Calculated properties

Calculations on Au8 Pt1 (I4/mmm) with r2SCAN yield an average Bader volume of Pt of 17.4 Å3 and an average Bader volume of Au of 17.2 Å3. Calculations on Hf2 Mg1 Zn6 (P6/mmm) with r2SCAN yield an average Bader volume of Mg of 6.4 Å3, an average Bader volume of Hf of 15.7 Å3 and an average Bader volume of Zn of 18.5 Å3. Calculations on H1 K1 S3 (P2₁) with r2SCAN yield an average Bader volume of K of 21.8 Å3, an average Bader volume of H of 4.7 Å3 and an average Bader volume of S of 29.7 Å3. With r²SCAN+rVV10, we obtain for Ge1 Se2 (Fdd2) an average Bader volume of Ge of 15.3 Å3 and an average Bader volume of Se of 35.3 Å3. Calculations on Cu3 Ge5 Sr2 (Ibam) with r2SCAN yield an average Bader volume of Sr of 18.0 Å3, an average Bader volume of Cu of 16.0 Å3 and an average Bader volume of Ge of 21.2 Å3. Calculations on Ag1 F5 Zn2 (Cmcm) with r2SCAN yield an average Bader volume of Ag of 19.7 Å3, an average Bader volume of Zn of 8.7 Å3 and an average Bader volume of F of 13.2 Å3. With r2SCAN, we obtain for Li2CuHgF8 (C2/m) an average Bader volume of Li of 3.1 Å3, an average Bader volume of Cu of 7.7 Å3, an average Bader volume of Hg of 16.1 Å3 and an average Bader volume of F of 13.8 Å3. With r²SCAN+rVV10, we obtain for Br2 Cl2 Pu1 (Cmmm) an average Bader volume of Pu of 19.1 Å3, an average Bader volume of Br of 35.9 Å3 and an average Bader volume of Cl of 33.0 Å3. Calculations on Ba3 Na1 Si23 (Pm-3n) with r2SCAN yield an average Bader volume of Na of 9.3 Å3, an average Bader volume of Ba of 26.5 Å3 and an average Bader volume of Si of 19.8 Å3. Calculations on Ba1 Ge1 In1 Ir1 (P4/nmm) with r2SCAN yield an average Bader volume of Ba of 29.7 Å3, an average Bader volume of Ir of 21.5 Å3, an average Bader volume of In of 36.2 Å3 and an average Bader volume of Ge of 22.1 Å3. With r2SCAN, we obtain for LaCu2Ag (Cmcm) an average Bader volume of La of 23.0 Å3, an average Bader volume of Cu of 15.9 Å3 and an average Bader volume of Ag of 26.2 Å3. With r2SCAN, we obtain for BaCu(SeO3)2 (C2/c) an average Bader volume of Ba of 25.2 Å3, an average Bader volume of Cu of 11.5 Å3, an average Bader volume of Se of 15.8 Å3 and an average Bader volume of O of 16.1 Å3. Calculations on O6 Sc2 Se1 (P321) with r2SCAN yield an average Bader volume of Sc of 8.6 Å3, an average Bader volume of Se of 6.0 Å3 and an average Bader volume of O of 12.7 Å3. With r²SCAN+rVV10, we obtain for Cs4 O4 Po1 (P-1) an average Bader volume of Cs of 34.5 Å3, an average Bader volume of Po of 23.5 Å3 and an average Bader volume of O of 17.9 Å3. With r2SCAN, we obtain for SrAuZn2In (Imm2) an average Bader volume of Sr of 19.6 Å3, an average Bader volume of Au of 29.4 Å3, an average Bader volume of Zn of 19.6 Å3 and an average Bader volume of In of 23.8 Å3. Calculations on Na₃Au(S₂O₃)₂·2H₂O (P2₁/c) with r2SCAN yield an average Bader volume of Na of 8.8 Å3, an average Bader volume of Au of 32.0 Å3, an average Bader volume of H of 2.3 Å3, an average Bader volume of S of 16.6 Å3 and an average Bader volume of O of 17.9 Å3. Calculations on Al2 Mg1 O4 (R3m) with r2SCAN yield an average Bader volume of Mg of 4.8 Å3, an average Bader volume of Al of 3.3 Å3 and an average Bader volume of O of 13.7 Å3. Calculations on Ba2 Ce1 O6 Sn1 (Fm-3m) with r2SCAN yield an average Bader volume of Ba of 23.6 Å3, an average Bader volume of Ce of 14.8 Å3, an average Bader volume of Sn of 9.7 Å3 and an average Bader volume of O of 14.3 Å3. With r2SCAN, we obtain for Ir4 Mg3 Sn1 (Pmmm) an average Bader volume of Mg of 4.8 Å3, an average Bader volume of Ir of 23.4 Å3 and an average Bader volume of Sn of 13.6 Å3. With r2SCAN, we obtain for Au4 Ga1 Y5 (P4/mmm) an average Bader volume of Y of 15.9 Å3, an average Bader volume of Au of 30.5 Å3 and an average Bader volume of Ga of 28.4 Å3. Calculations on La2 Sc3 Si4 (P2₁/c) with r2SCAN yield an average Bader volume of La of 23.1 Å3, an average Bader volume of Sc of 12.5 Å3 and an average Bader volume of Si of 29.0 Å3. With r2SCAN, we obtain for C1 Cs1 N7 (P2₁2₁2₁) an average Bader volume of Cs of 37.5 Å3, an average Bader volume of C of 5.6 Å3 and an average Bader volume of N of 14.6 Å3. Calculations on Ag1 Cs1 Te3 Ti1 (P2₁/m) with r²SCAN+rVV10 yield an average Bader volume of Cs of 38.0 Å3, an average Bader volume of Ag of 21.1 Å3, an average Bader volume of Ti of 11.3 Å3 and an average Bader volume of Te of 40.3 Å3. Calculations on Cl2 Mg1 O2 Sr2 (I4/mmm) with r2SCAN yield an average Bader volume of Sr of 16.9 Å3, an average Bader volume of Mg of 4.8 Å3, an average Bader volume of O of 14.8 Å3 and an average Bader volume of Cl of 28.8 Å3. Calculations on Al9 Fe2 (P2₁/c) with r2SCAN yield an average Bader volume of Fe of 34.2 Å3 and an average Bader volume of Al of 10.7 Å3. Calculations on Ir2 Mg2 Zn3 (C2/m) with r2SCAN yield an average Bader volume of Mg of 5.5 Å3, an average Bader volume of Ir of 26.3 Å3 and an average Bader volume of Zn of 13.0 Å3. With r2SCAN, we obtain for Au3 Ba4 Sr1 (Cc) an average Bader volume of Ba of 39.7 Å3, an average Bader volume of Sr of 40.6 Å3 and an average Bader volume of Au of 52.9 Å3. Calculations on B1 Ru1 (Immm) with r2SCAN yield an average Bader volume of Ru of 13.6 Å3 and an average Bader volume of B of 6.9 Å3. Calculations on In2 La1 Mg1 (P4/mmm) with r2SCAN yield an average Bader volume of La of 25.1 Å3, an average Bader volume of Mg of 11.8 Å3 and an average Bader volume of In of 35.2 Å3. Calculations on Mg5 Pd1 Zn2 (I4/mcm) with r2SCAN yield an average Bader volume of Mg of 7.6 Å3, an average Bader volume of Pd of 46.5 Å3 and an average Bader volume of Zn of 32.1 Å3. Calculations on Ni2Pt (C2/m) with r2SCAN yield an average Bader volume of Ni of 10.2 Å3 and an average Bader volume of Pt of 16.5 Å3. Calculations on F11 Np1 Pu2 (Ibam) with r²SCAN+U yield an average Bader volume of Np of 15.4 Å3, an average Bader volume of Pu of 17.0 Å3 and an average Bader volume of F of 15.6 Å3.